Formula	System	Theory	Remark	IP [eV]
SnGeBi4Te8	two-dimensional (2D) nanosheet, +1% uniaxial strain in its plane, at right angles to a shortest lattice vector	HSEsol	doubtful: the k-points may have missed a band edge, or a crossing of bands	5.41
MoSSe	sheet, +1.5% biaxial strain in its plane	PBEsol	-	5.67
Sn3Se4S2	two-dimensional (2D) nanosheet	r2SCAN	-	6.49
GeSb2SeTe3	two-dimensional (2D) nanosheet, +0.5% uniaxial strain along a shortest lattice vector	PBEsol	doubtful: the k-points may have missed a band edge, or a crossing of bands	5.01
SnGeSe2	two-dimensional (2D) nanosheet, +2.4% biaxial strain in its plane	rev-vdW-DF2	-	5.24
GaTe	sheet	HSE06	-	5.74
Sn3MgO4	two-dimensional (2D) nanosheet	PBEsol	doubtful	5.40
GeSb2Se2Te2	two-dimensional (2D) nanosheet, +1.5% uniaxial strain along a shortest lattice vector	LDA	doubtful	6.11
NiClI	two-dimensional (2D) nanosheet	WC	doubtful	4.82
Ga3TeS2	two-dimensional (2D) nanosheet, +3% uniaxial strain in its plane, at right angles to a shortest lattice vector	PBE	-	5.60
WMoS4	sheet, +4% biaxial strain in its plane	LDA	-	5.87
Hf3SSe5	two-dimensional (2D) nanosheet	revTPSS	-	5.55